## Pt6Ge2Si [P-62m], -1% axial strain in the [1-100] direction
PBE results
N(E) within ~0.2 eV of EF: 0.223 states/eV per atom
strain energy Es: 0.354 meV/atom
applied uniaxial stress (σ > 0 for tension): -0.790 GPa

## TaMoSSe3 [P3m1]
r2SCAN results
N(E) within ~0.2 eV of EF: 0.411 states/eV per atom

## Zr3CN2 [P-3m1]
LAK results
N(E) within ~0.2 eV of EF: 0.277 states/eV per atom

## intermetallic CsLiAu2 [P4/mmm], under an applied pressure of 2 GPa
PBE results
remark: doubtful
N(E) within ~0.2 eV of EF: 0.118 states/eV per atom

## B2 CuTi [Pm-3m], starting from the CsCl-type structure
PBE results
remark: doubtful
N(E) within ~0.2 eV of EF: 0.802 states/eV per atom
electron spin polarization in an energy window around EF: -4.05 %

## hafnium vanadium nitride Hf3V2N5 [Immm], constrained to the Ti3V2N5 lattice
r2SCAN results
N(E) within ~0.2 eV of EF: 0.604 states/eV per atom

## Ti2S3Se [P3m1]
LDA results
N(E) within ~0.2 eV of EF: 0.225 states/eV per atom
G_VRH: 35.94 GPa
isotropic Young's modulus in the Voigt–Reuss–Hill (VRH) scheme: 87.18 GPa
elastic constant C11: 153.4 GPa
elastic constant C12: 33.25 GPa
elastic constant C13: 17.10 GPa

## LiAsSe2 [P4/mmm]
PBEsol results
remark: doubtful
N(E) within ~0.2 eV of EF: 0.158 states/eV per atom

## strontium iron osmium oxide Sr2FeOsO6 [Fm-3m], under biaxial strain of +3% in the (111) plane, other dimensions fixed
PBE results
remark: doubtful
N(E) within ~0.2 eV of EF: 0.546 states/eV per atom
electron spin polarization in an energy window around EF: 39.92 %
average in-plane stress (tensile positive): 8.671 GPa

## MnCoNi4Al4 [P4mm], +3% biaxial strain in the (001) plane
PBEsol results
N(E) within ~0.2 eV of EF: 0.529 states/eV per atom
electron spin polarization in an energy window around EF: -2.70 %
maximum site-projected spin moment: 3.204 Bohr magnetons

## PbNbCSn [P3m1], under an applied pressure of 3 GPa
SCAN results
N(E) within ~0.2 eV of EF: 0.650 states/eV per atom
Fermi velocity averaged over the Fermi surface: 3.741 10⁵ m/s

## AuIn4 [C2/m]
SCAN results
N(E) within ~0.2 eV of EF: 0.406 states/eV per atom

## hafnium molybdenum zirconium telluride HfMoZr2Te8, 2D slab
AM05 results
remark: doubtful
N(E) within ~0.2 eV of EF: 0.539 states/eV per atom

## InBNSb [Pmm2]
r2SCAN results
N(E) within ~0.2 eV of EF: 0.312 states/eV per atom

## hafnium titanium carbide HfTiC2 [C2/m], (100) plane strained biaxially by +1.2%
PBEsol results
N(E) within ~0.2 eV of EF: 0.150 states/eV per atom
strain energy Es: 5.065 meV/atom
average in-plane stress (tensile positive): 6.092 GPa

## PbSiSe2Te, 2D slab
LDA results
N(E) within ~0.2 eV of EF: 0.377 states/eV per atom